Q: What does r²SCAN give for amorphous Ni76Mo14N10 (remark: a learned potential made the glass; some cells are partly ordered)?
A: The harmonic heat capacity (500 K) is 0.402 J/(g K) and the harmonic heat capacity (600 K) is 0.407 J/(g K).

Task: estimate the r2SCAN+rVV10 result for hafnium niobium oxide glass (Hf0.75Nb0.25O2.125) (remark: a learned potential made the glass).
Answer: harmonic heat capacity (100 K) 0.126 J/(g K), harmonic heat capacity (150 K) 0.189 J/(g K), harmonic heat capacity (200 K) 0.239 J/(g K), harmonic heat capacity (250 K) 0.277 J/(g K), harmonic heat capacity (300 K) 0.305 J/(g K) and harmonic heat capacity (400 K) 0.341 J/(g K)

Q: What does r²SCAN give for glassy Co-Nb-W (17 at.% Nb and 14 at.% W, balance Co) (remark: a learned potential made the glass)?
A: The harmonic heat capacity (500 K) is 0.296 J/(g K) and the harmonic heat capacity (600 K) is 0.298 J/(g K).

Q: What does r2SCAN+rVV10 give for aluminum magnesium boron titanium oxide glass (Al0.61Mg0.17B0.14Ti0.08O1.455) (remark: a learned potential made the glass)?
A: The harmonic heat capacity (100 K) is 0.243 J/(g K), the harmonic heat capacity (150 K) is 0.419 J/(g K), the harmonic heat capacity (200 K) is 0.572 J/(g K), the harmonic heat capacity (250 K) is 0.698 J/(g K), the harmonic heat capacity (300 K) is 0.798 J/(g K) and the harmonic heat capacity (400 K) is 0.938 J/(g K).

Task: estimate the r2SCAN+rVV10 result for B0.63N0.37:H glass (27 at.% H, density 2.744 g/cm³) (remark: a learned potential made the glass; the glass is under strong stress).
Answer: harmonic heat capacity (100 K) 0.105 J/(g K), harmonic heat capacity (150 K) 0.268 J/(g K), harmonic heat capacity (200 K) 0.468 J/(g K), harmonic heat capacity (250 K) 0.681 J/(g K), harmonic heat capacity (300 K) 0.891 J/(g K) and harmonic heat capacity (400 K) 1.26 J/(g K)

Q: What does r2SCAN+rVV10 give for tin indium silicon zinc oxide glass (Sn0.57In0.2Si0.14Zn0.09O1.81) (remark: a learned potential made the glass)?
A: The harmonic heat capacity (100 K) is 0.170 J/(g K), the harmonic heat capacity (150 K) is 0.251 J/(g K), the harmonic heat capacity (200 K) is 0.315 J/(g K), the harmonic heat capacity (250 K) is 0.364 J/(g K), the harmonic heat capacity (300 K) is 0.400 J/(g K) and the harmonic heat capacity (400 K) is 0.448 J/(g K).

Q: What does r2SCAN+rVV10 give for amorphous Ge26Se74 (remark: a learned potential made the glass)?
A: The harmonic heat capacity (100 K) is 0.216 J/(g K), the harmonic heat capacity (150 K) is 0.261 J/(g K), the harmonic heat capacity (200 K) is 0.284 J/(g K), the harmonic heat capacity (250 K) is 0.296 J/(g K), the harmonic heat capacity (300 K) is 0.304 J/(g K) and the harmonic heat capacity (400 K) is 0.312 J/(g K).

Q: What does r2SCAN+rVV10 give for hafnium lanthanum strontium oxide glass (Hf0.58La0.34Sr0.08O1.75) (remark: a learned potential made the glass)?
A: The harmonic heat capacity (100 K) is 0.138 J/(g K), the harmonic heat capacity (150 K) is 0.197 J/(g K), the harmonic heat capacity (200 K) is 0.241 J/(g K), the harmonic heat capacity (250 K) is 0.272 J/(g K), the harmonic heat capacity (300 K) is 0.294 J/(g K) and the harmonic heat capacity (400 K) is 0.322 J/(g K).

Task: estimate the r2SCAN+rVV10 result for hafnium lanthanum zirconium oxide glass (Hf0.61La0.31Zr0.08O1.845) (remark: a learned potential made the glass).
Answer: harmonic heat capacity (500 K) 0.341 J/(g K) and harmonic heat capacity (600 K) 0.351 J/(g K)

Task: estimate the r²SCAN result for glassy Fe-Co-Al-B (20 at.% Co, 16 at.% Al and 15 at.% B, balance Fe) (remark: a learned potential made the glass).
Answer: harmonic heat capacity (100 K) 0.243 J/(g K), harmonic heat capacity (150 K) 0.351 J/(g K), harmonic heat capacity (200 K) 0.415 J/(g K), harmonic heat capacity (250 K) 0.456 J/(g K), harmonic heat capacity (300 K) 0.481 J/(g K) and harmonic heat capacity (400 K) 0.511 J/(g K)

Q: What does r2SCAN+rVV10 give for lanthanum aluminum hafnium oxide glass (La0.43Al0.37Hf0.2O1.6) (remark: a learned potential made the glass)?
A: The harmonic heat capacity (100 K) is 0.164 J/(g K), the harmonic heat capacity (150 K) is 0.240 J/(g K), the harmonic heat capacity (200 K) is 0.298 J/(g K), the harmonic heat capacity (250 K) is 0.342 J/(g K), the harmonic heat capacity (300 K) is 0.374 J/(g K) and the harmonic heat capacity (400 K) is 0.416 J/(g K).

Q: What does r2SCAN+rVV10 give for titanium lead oxide glass (Ti0.61Pb0.39O1.61) (remark: a learned potential made the glass)?
A: The harmonic heat capacity (500 K) is 0.432 J/(g K) and the harmonic heat capacity (600 K) is 0.445 J/(g K).

Q: What does r2SCAN+rVV10 give for silicon boron phosphorus oxide glass (Si0.67B0.28P0.05O1.885) (remark: a learned potential made the glass)?
A: The harmonic heat capacity (500 K) is 1.02 J/(g K) and the harmonic heat capacity (600 K) is 1.09 J/(g K).

Q: What does r2SCAN+rVV10 give for aluminum phosphorus boron silicon oxide glass (Al0.61P0.17B0.14Si0.08O1.71) (remark: a learned potential made the glass)?
A: The harmonic heat capacity (500 K) is 1.02 J/(g K) and the harmonic heat capacity (600 K) is 1.08 J/(g K).

Task: estimate the r2SCAN+rVV10 result for Si0.813N0.187:H glass (9 at.% H, density 2.413 g/cm³) (remark: a learned potential made the glass).
Answer: harmonic heat capacity (100 K) 0.271 J/(g K), harmonic heat capacity (150 K) 0.440 J/(g K), harmonic heat capacity (200 K) 0.573 J/(g K), harmonic heat capacity (250 K) 0.674 J/(g K), harmonic heat capacity (300 K) 0.749 J/(g K) and harmonic heat capacity (400 K) 0.849 J/(g K)

Task: estimate the r2SCAN+rVV10 result for boron silicon zinc phosphorus oxide glass (B0.5Si0.29Zn0.14P0.07O1.645) (remark: a learned potential made the glass).
Answer: harmonic heat capacity (500 K) 0.971 J/(g K) and harmonic heat capacity (600 K) 1.04 J/(g K)

Task: estimate the r2SCAN+rVV10 result for amorphous Si85B15 oxynitride with 85% N (remark: a learned potential made the glass).
Answer: harmonic heat capacity (100 K) 0.166 J/(g K), harmonic heat capacity (150 K) 0.318 J/(g K), harmonic heat capacity (200 K) 0.462 J/(g K), harmonic heat capacity (250 K) 0.591 J/(g K), harmonic heat capacity (300 K) 0.702 J/(g K) and harmonic heat capacity (400 K) 0.873 J/(g K)

Task: estimate the r2SCAN+rVV10 result for Ge-Se-Si glass (33 at.% Se and 24 at.% Si, balance Ge) (remark: a learned potential made the glass).
Answer: harmonic heat capacity (500 K) 0.376 J/(g K) and harmonic heat capacity (600 K) 0.380 J/(g K)

Q: What does r2SCAN+rVV10 give for Si-Zn-O glass (cation ratio Si:Zn = 94:6) (remark: a learned potential made the glass; the cells have voids)?
A: The harmonic heat capacity (100 K) is 0.259 J/(g K), the harmonic heat capacity (150 K) is 0.403 J/(g K), the harmonic heat capacity (200 K) is 0.524 J/(g K), the harmonic heat capacity (250 K) is 0.626 J/(g K), the harmonic heat capacity (300 K) is 0.713 J/(g K) and the harmonic heat capacity (400 K) is 0.846 J/(g K).

Task: estimate the r2SCAN+rVV10 result for HfBaAlON glass (27.1 at.% Hf, 7.6 at.% Ba, 5.2 at.% Al, 41.5 at.% O and 18.7 at.% N) (remark: a learned potential made the glass).
Answer: harmonic heat capacity (100 K) 0.127 J/(g K), harmonic heat capacity (150 K) 0.179 J/(g K), harmonic heat capacity (200 K) 0.220 J/(g K), harmonic heat capacity (250 K) 0.251 J/(g K), harmonic heat capacity (300 K) 0.274 J/(g K) and harmonic heat capacity (400 K) 0.304 J/(g K)

Task: estimate the r2SCAN+rVV10 result for (La0.54Al0.46)2O3 glass (remark: a learned potential made the glass).
Answer: harmonic heat capacity (100 K) 0.187 J/(g K), harmonic heat capacity (150 K) 0.273 J/(g K), harmonic heat capacity (200 K) 0.337 J/(g K), harmonic heat capacity (250 K) 0.386 J/(g K), harmonic heat capacity (300 K) 0.422 J/(g K) and harmonic heat capacity (400 K) 0.469 J/(g K)

Q: What does r2SCAN+rVV10 give for zirconium aluminum tantalum oxide glass (Zr0.75Al0.15Ta0.1O1.975) (remark: a learned potential made the glass)?
A: The harmonic heat capacity (500 K) is 0.537 J/(g K) and the harmonic heat capacity (600 K) is 0.557 J/(g K).

Q: What does r2SCAN+rVV10 give for germanium niobium tantalum hafnium oxide glass (Ge0.3Nb0.26Ta0.24Hf0.2O2.25) (remark: a learned potential made the glass)?
A: The harmonic heat capacity (500 K) is 0.440 J/(g K) and the harmonic heat capacity (600 K) is 0.457 J/(g K).

Q: What does r2SCAN+rVV10 give for AlSrLaON glass (34 at.% Al, 6.8 at.% Sr, 4.5 at.% La, 35 at.% O and 19.7 at.% N) (remark: a learned potential made the glass)?
A: The harmonic heat capacity (500 K) is 0.715 J/(g K) and the harmonic heat capacity (600 K) is 0.748 J/(g K).